First-principles data

When trigonal B4N2PAs in P3m1, trigonal (pressure: 6 GPa) is calculated with DFT (LDA), the calculated E_g is 0.00 eV. We ran DFT-r2SCAN on rhombohedral Hg4Cd3Se2Te5 in R3m, rhombohedral and found that its minimum optical phonon frequency ω_min at the Γ point (imaginary modes negative) is 13.36 cm⁻¹. We ran DFT (LDA) on monoclinic BaSF in C2/m, monoclinic and found that its ΔH_f is -2.85 eV per atom. When tetragonal Sr3Al2O6 (tristrontium aluminate) in I4/mmm, tetragonal is calculated with PET-OMAD-S+D3(BJ) (machine-learned potential), the c44 is 70.54 GPa, the Poisson's ratio (Voigt–Reuss–Hill average) is 0.255, the longitudinal wave velocity of the polycrystalline aggregate is 6.945 km s⁻¹, the speed of sound (shear waves, polycrystal) is 3.986 km s⁻¹ and the θ_D from elastic constants is 568.8 K.